GGA-PBEsol run on diffusion of the pair of substitutional Ti and a vacancy on Al sites along the Σ3 (112)[1-10] symmetric tilt grain boundary in L12 Al3Sc (remark: not checked against measurements; not relaxed in its magnetic state) finished: excess migration barrier over bulk for the easiest direction = 1.06 eV, migration barrier in the easiest direction minus the bulk's, plus the segregation energy = -0.35 eV
GGA-PBEsol run on diffusion of the Si self-interstitial along the coincidence interface of B20 CoSi(001) with Ti-terminated TiN(111), coincidence-site match of 6:15 surface cells, θ = 0°, TiN strain 1.5%, -2.4% (remark: the same calculation in r2SCAN missed its lab check; an idealized interface; not relaxed in its magnetic state; the defect's lowest form includes an antisite, and might come apart; the interface was relaxed in a higher electronic state) finished: excess migration barrier over bulk for the easiest direction = 0.97 eV